First-principles data

Compound, Space group, Case, expt., Theory, Remark, Result
FeMoAs2, "Pmn21, no. 31", "(100) surface, d_slab = 5.0 Å", -, DFT (PBE), -, work function φ 4.87 eV
Al2Cu, P-3m1, "Si substituting for Al, 1 in 18", -, PBE+D3(BJ), -, DOS near EF (about ±0.4 eV) 0.271 states/eV per atom
AlBN2, "Pmc21, no. 26", "zinc incorporated on the boron sublattice, substituted fraction x = 1/16", -, SevenNet-l3i5 (machine-learned potential), -, energy of substitution 2.20 eV
Al2PSb, R3m, "(11-20) surface, 4.1 Å film", -, WC, -, electron affinity χ 3.87 eV
B2CSe, "R3m, no. 160", "freestanding sheet, 1 layer thick", -, DFT (PBE), -, average electron effective mass 0.44 mₑ
tetradymite (Bi2Te2S), "R-3m, no. 166", "freestanding sheet, thickness of 2 layers", -, DFT (PBEsol), -, electron affinity χ 4.66 eV
Si7Ge6Sn, "Cm, no. 8", "neutral silicon vacancy (site 7 of 7), periodic cell with 42 atoms", -, GFN1-xTB (tight binding), -, calculated E_gap (HOMO-LUMO) 0.000 eV
InAl2N2As, "P3m1, no. 156", "(11-20) surface, d_slab = 3.5 Å", -, DFT (PBEsol), -, calculated smallest valence-to-conduction band gap at the same k-point 1.910 eV
ordered Ge0.8Si0.2, "C2/m, no. 12", "aluminum incorporated on the germanium sublattice (site 2 of 4), substituted fraction x = 1/24", -, DFT (r2SCAN), doubtful: it includes the strain energy of another functional's geometry, energy of substitution 0.24 eV
lead selenide (PbSe), -, "film, in (001) orientation,, about 9 Å thick, with tin in place of the outermost lead", -, WC, -, electron affinity χ 4.09 eV
θ-aluminum oxide, "C2/m, no. 12", -, "Al2O3 (α, R-3c): band gap = 8.7 eV (single crystal)", DFT-LDA, -, calculated smallest valence-to-conduction band gap at the same k-point 4.884 eV
ordered Hg0.125Zn0.875Se0.125S0.875, "Pm, no. 6", -, -, Stillinger-Weber (force field), -, bulk modulus K 82 GPa
AgZn2, "P63/mmc, no. 194", -, -, DFT (r2SCAN), doubtful, DOS near EF (about ±0.4 eV) 0.197 states/eV per atom
GaN, -, "(110) film, about 8 Å thick", -, DFT (PBE), -, unit-cell parameter a 3.217 angstrom; b 4.549 angstrom; average nearest-neighbour interatomic distance 1.922 angstrom; thickness d from the bottommost to the topmost atom 6.503 angstrom
MnRuP2, "P21/m, no. 11", "(001) surface, d_slab = 12.0 Å", -, DFT (PBEsol), doubtful, average nearest-neighbour interatomic distance 2.265 angstrom; film thickness measured between the outermost atomic centers 11.24 angstrom; shortest interatomic contact 2.212 angstrom
SnSi2O6, "C2, no. 5", -, -, DFT (PBEsol), -, calculated largest eigenvalue gap in the neighborhood of the Fermi level 3.344 eV; calculated E_gap (HOMO-LUMO) 3.344 eV